Simulation summary

With HSE06 + transition-state theory with r2SCAN prefactors, we obtain for V_O in low-density a-InGaZnO₄ (5.53 g/cm³) (168-atom model no. 7) (remark: a learned potential made the glass; not checked against measurements) a log10 of the defect's diffusivity in cm²/s (at 100 °C, Fermi level at the conduction band minimum, with trapping at charge 0) of -23.7, a log10 of the defect's diffusivity in cm²/s (at 200 °C, Fermi level at the conduction band minimum, with trapping at charge 0) of -18.8, a log10 of the defect's diffusivity in cm²/s (at 300 °C, Fermi level at the conduction band minimum, with trapping at charge 0) of -15.6 and a log10 of the defect's diffusivity in cm²/s (at 400 °C, Fermi level at the conduction band minimum, with trapping at charge 0) of -13.5.
With HSE06 (relaxed in HSE06) + transition-state theory with r2SCAN prefactors, we obtain for vacant O site in amorphous In–Ga–Zn oxide (In:Ga:Zn = 2:1:2) (161-atom model no. 7) (remark: a learned potential made the glass; not checked against measurements; the highest saddle's energy is only estimated) a log10 of the defect's diffusivity in cm²/s (at 100 °C, Fermi level at the conduction band minimum, with trapping at charge 0) of -19.0, a log10 of the defect's diffusivity in cm²/s (at 200 °C, Fermi level at the conduction band minimum, with trapping at charge 0) of -15.1, a log10 of the defect's diffusivity in cm²/s (at 300 °C, Fermi level at the conduction band minimum, with trapping at charge 0) of -12.6 and a log10 of the defect's diffusivity in cm²/s (at 400 °C, Fermi level at the conduction band minimum, with trapping at charge 0) of -10.9.
With HSE06 (relaxed in HSE06) + transition-state theory with r2SCAN prefactors, we obtain for vacant O site in amorphous In–Ga–Zn oxide (In:Ga:Zn = 4:2:3) (168-atom model no. 4) (remark: a learned potential made the glass; not checked against measurements) a log10 of the defect's diffusivity in cm²/s (charge +2, at 100 °C) of -18.7, a log10 of the defect's diffusivity in cm²/s (charge +2, at 200 °C) of -15.2, a log10 of the defect's diffusivity in cm²/s (charge +2, at 300 °C) of -12.9 and a log10 of the defect's diffusivity in cm²/s (charge +2, at 400 °C) of -11.3.
Calculations on interstitial H in amorphous In-Ga-Zn oxide (In:Ga:Zn = 5:1:6) (162-atom sample no. 7) with HSE06 (relaxed in HSE06) + transition-state theory with r2SCAN prefactors (remark: a learned potential made the glass; the activation energy is too high, to judge by measurements) yield a log10 of the defect's diffusivity in cm²/s (charge +1, at 100 °C) of -16.4, a log10 of the defect's diffusivity in cm²/s (charge +1, at 200 °C) of -13.3, a log10 of the defect's diffusivity in cm²/s (charge +1, at 300 °C) of -11.2 and a log10 of the defect's diffusivity in cm²/s (charge +1, at 400 °C) of -9.8.
With DD-PBE0 + transition-state theory with r2SCAN prefactors, we obtain for missing oxygen atom in amorphous Ga-Zn oxide with an Ga-to-Zn atomic ratio of 1:1 (mean value over samples) (remark: a learned potential made the glass; not checked against measurements) a log10 of the defect's diffusivity in cm²/s (charge +2, at 100 °C) of -25.9, a log10 of the defect's diffusivity in cm²/s (charge +2, at 200 °C) of -20.6, a log10 of the defect's diffusivity in cm²/s (charge +2, at 300 °C) of -17.2 and a log10 of the defect's diffusivity in cm²/s (charge +2, at 400 °C) of -14.9.
With DD-PBE0 + transition-state theory with r2SCAN prefactors, we obtain for vacant O site in amorphous In–Ga–Zn oxide (In:Ga:Zn = 1:1:4) (156-atom model no. 4) (remark: a learned potential made the glass; not checked against measurements) a log10 of the defect's diffusivity in cm²/s (at 100 °C, Fermi level at the conduction band minimum, with trapping at charge 0) of -31.1, a log10 of the defect's diffusivity in cm²/s (at 200 °C, Fermi level at the conduction band minimum, with trapping at charge 0) of -24.5, a log10 of the defect's diffusivity in cm²/s (at 300 °C, Fermi level at the conduction band minimum, with trapping at charge 0) of -20.3 and a log10 of the defect's diffusivity in cm²/s (at 400 °C, Fermi level at the conduction band minimum, with trapping at charge 0) of -17.3.
Calculations on missing oxygen atom in amorphous In-Zn oxide with an In-to-Zn atomic ratio of 1:1 (162-atom model no. 6) with DD-PBE0 + transition-state theory with r2SCAN prefactors (remark: a learned potential made the glass; not checked against measurements) yield a log10 of the defect's diffusivity in cm²/s (at 100 °C, Fermi level at the conduction band minimum, with trapping at charge 0) of -19.8, a log10 of the defect's diffusivity in cm²/s (at 200 °C, Fermi level at the conduction band minimum, with trapping at charge 0) of -15.9, a log10 of the defect's diffusivity in cm²/s (at 300 °C, Fermi level at the conduction band minimum, with trapping at charge 0) of -13.4 and a log10 of the defect's diffusivity in cm²/s (at 400 °C, Fermi level at the conduction band minimum, with trapping at charge 0) of -11.7.
Calculations on interstitial H in amorphous Ga-Zn oxide (Ga:Zn = 2:1) (168-atom sample no. 3) with HSE06 (relaxed in HSE06) + transition-state theory with r2SCAN prefactors (remark: a learned potential made the glass; the activation energy is too high, to judge by measurements) yield a log10 of the defect's diffusivity in cm²/s (at 100 °C, Fermi level at the conduction band minimum, with trapping at charge -1) of -19.0, a log10 of the defect's diffusivity in cm²/s (at 200 °C, Fermi level at the conduction band minimum, with trapping at charge -1) of -15.3, a log10 of the defect's diffusivity in cm²/s (at 300 °C, Fermi level at the conduction band minimum, with trapping at charge -1) of -13.0 and a log10 of the defect's diffusivity in cm²/s (at 400 °C, Fermi level at the conduction band minimum, with trapping at charge -1) of -11.3.